Computed values

gas-phase reaction Hf(NHtBu)(NMe2)3 → Hf(NMe2)3 + NHtBu by r2SCAN-D4//PBE0-D3(BJ) (remark: not checked against measurements) -> bond dissociation enthalpy at 298 K 397.8 kJ/mol
the gas-phase reaction AuCl → Au + Cl by ωB97M-V//PBE0-D3(BJ) (remark: not checked against measurements) -> bond dissociation enthalpy at 298 K 290.7 kJ/mol, Gibbs energy of reaction at 298 K and 1 bar 263 kJ/mol, Gibbs energy of reaction at 500 K and 1 bar 243 kJ/mol, Gibbs energy of reaction at 700 K and 1 bar 224 kJ/mol
gas-phase reaction AlMe2(hmds) → AlMe2 + hmds, hmds: bis(trimethylsilyl)amido by ωB97M-V//PBE0-D3(BJ) (remark: not checked against measurements) -> bond dissociation enthalpy at 298 K 483.3 kJ/mol, Gibbs energy of reaction at 298 K and 1 bar 422 kJ/mol, Gibbs energy of reaction at 500 K and 1 bar 379 kJ/mol, Gibbs energy of reaction at 700 K and 1 bar 338 kJ/mol
the gas-phase reaction VH4 → VH3 + H by PBE0-D3(BJ) (remark: not checked against measurements) -> bond dissociation enthalpy at 298 K 155.7 kJ/mol, reaction entropy at 298 K and 1 bar 112 J/(mol K)
gas-phase reaction Rh(thd)(CO)2 → Rh(thd)(CO) + CO, thd: 2,2,6,6-tetramethyl-3,5-heptanedionato by CCSD(T)//PBE0-D3(BJ) (remark: not checked against measurements) -> bond dissociation enthalpy at 298 K 218.7 kJ/mol
gas-phase reaction CuCl(CO) → CuCl + CO by r2SCAN-D4//PBE0-D3(BJ) (remark: this method missed its lab check) -> bond dissociation enthalpy at 298 K 220.1 kJ/mol
gas-phase reaction SiCl3(NHiPr) → SiCl3 + NHiPr by ωB97M(2)//PBE0-D3(BJ) (remark: not checked against measurements) -> bond dissociation enthalpy at 298 K 448.5 kJ/mol
gas-phase reaction MgCp(nPr) → MgCp + nPr by ωB97M(2)//PBE0-D3(BJ) (remark: not checked against measurements) -> bond dissociation enthalpy at 298 K 242.2 kJ/mol
gas-phase reaction Y(OiPr)3 → Y(OiPr)2 + OiPr by r2SCAN-D4//PBE0-D3(BJ) (remark: not checked against measurements) -> bond dissociation enthalpy at 298 K 438.3 kJ/mol
gas-phase reaction TiCl3(NEtMe) → TiCl2(NEtMe) + Cl by ωB97M-V//PBE0-D3(BJ) -> bond dissociation enthalpy at 298 K 386.7 kJ/mol, Gibbs energy of reaction at 298 K and 1 bar 344 kJ/mol, Gibbs energy of reaction at 500 K and 1 bar 314 kJ/mol, Gibbs energy of reaction at 700 K and 1 bar 285 kJ/mol
gas-phase reaction Ag(hfac)(SMe2) → Ag(hfac) + Me2S, hfac: hexafluoroacetylacetonato by CCSD(T)//PBE0-D3(BJ) (remark: not checked against measurements) -> bond dissociation enthalpy at 298 K 120.0 kJ/mol
gas-phase reaction PH2Cl → PH2 + Cl by ωB97M-V//PBE0-D3(BJ) -> bond dissociation enthalpy at 298 K 333.0 kJ/mol, Gibbs energy of reaction at 298 K and 1 bar 297 kJ/mol, Gibbs energy of reaction at 500 K and 1 bar 272 kJ/mol, Gibbs energy of reaction at 700 K and 1 bar 246 kJ/mol
gas-phase reaction Sn(OEt)4 → Sn(OEt)3 + OEt by CCSD(T)//PBE0-D3(BJ) (remark: not checked against measurements) -> bond dissociation enthalpy at 298 K 329.7 kJ/mol
gas-phase reaction InH2(OEt) → InH2 + OEt by r2SCAN-D4//PBE0-D3(BJ) (remark: not checked against measurements) -> bond dissociation enthalpy at 298 K 305.7 kJ/mol
gas-phase reaction BCl2(Me-amd) → BCl2 + Me-amd, Me-amd: N,N'-dimethylacetamidinato by r2SCAN-D4//PBE0-D3(BJ) (remark: not checked against measurements) -> bond dissociation enthalpy at 298 K 478.2 kJ/mol
the gas-phase reaction SeMe2 → SeMe + Me by ωB97M-V//PBE0-D3(BJ) -> bond dissociation enthalpy at 298 K 257.3 kJ/mol, Gibbs energy of reaction at 298 K and 1 bar 213 kJ/mol, Gibbs energy of reaction at 500 K and 1 bar 182 kJ/mol, Gibbs energy of reaction at 700 K and 1 bar 151 kJ/mol